Calculated properties

Crystal & Symmetry & Method & Clamped-ion permittivity ε∞ computed with the r2SCAN functional \\
\hline
cristobalite-like GeSe2 & I-42d & r²SCAN & 6.93 \\
NbBO4 & I4_1/amd & r²SCAN & 5.46 \\